Compound, Symmetry, System, Functional, Result
triclinic Sr2P4O12·6H2O(001) surface, P-1, "terminated by H over O, H, H and O", r2SCAN, outward shift δz of outer H atoms with respect to mid-slab -0.59 Å
Co3ZnC, Pm-3m, "(110) surface, ending in half a plane of Co over CoZnC", r2SCAN, outward shift δz of outer Co atoms with respect to mid-slab -0.18 Å
SrPt3P, P4/nmm, "(201) surface, ending in P over Pt", r2SCAN, outward shift δz of outer P atoms with respect to mid-slab -0.14 Å
orthorhombic FeB (iron monoboride), Cmcm, "(111)-oriented surface, terminated by B over Fe", r2SCAN, outward shift δz of outer B atoms with respect to mid-slab -0.02 Å
tetragonal Ni2BaGe2(101) surface, I4/mmm, terminated by Ge over Ni, r2SCAN, outward shift δz of outer Ge atoms with respect to mid-slab -0.02 Å
double perovskite IrPr2NaO6(010) surface, -, terminated by O over O, r2SCAN, outward shift δz of outer O atoms with respect to mid-slab -0.17 Å
anti-Th3P4-type Bi3Tb4(100) surface, -, terminated by a half layer of Bi over 2 Tb, r2SCAN+rVV10, outward shift δz of outer Bi atoms with respect to mid-slab -0.01 Å
TbWC2, Pnma, "(101) surface, ending in Tb over C and Tb", r2SCAN, outward shift δz of outer Tb atoms with respect to mid-slab -0.22 Å